Simulation summary

Task: estimate the r²SCAN with HSE06 band edges result for a Ba vacancy defect in Ba2LaSbO6 [No. 148] (remark: further charges may be stable).
Answer: trap level E_t − E_v (2+/−) 0.46 eV, trap depth E_c − E_t (2+/−) 5.40 eV, trap level E_t − E_v (−/2−) 1.09 eV and trap depth E_c − E_t (−/2−) 4.76 eV

Q: What does HSE06 give for an In-for-Sn substitution in CaCdSn2Se4 [No. 10] (1f position, fractional coordinates 0, 0.5, 0.5)?
A: The trap level E_t − E_v (+/0) is 0.27 eV and the trap depth E_c − E_t (+/0) is 0.00 eV.

Q: What does r²SCAN with HSE06 band edges give for a C-for-O substitution in BaTi2O5 [No. 62] (Wyckoff position 4c at (0.33, 0.25, 0.07)) (remark: further charges may be stable)?
A: The trap level E_t − E_v (−/2−) is 3.18 eV and the trap depth E_c − E_t (−/2−) is 1.35 eV.

Q: What does HSE06 give for a P vacancy defect in Ba3(BO3)P [No. 194] (remark: further charges may be stable)?
A: The trap level E_t − E_v (2+/+) is 0.83 eV and the trap depth E_c − E_t (2+/+) is 1.43 eV.